Computed values

alpha-PbO2-type MnF2 by r²SCANh => electronic band gap (r2SCANh hybrid meta-GGA) 4.28 eV, difference between the direct and fundamental band gaps (r2SCANh) 0.16 eV [experiment: MnF2 (rutile, P42/mnm): band gap 9.0 eV]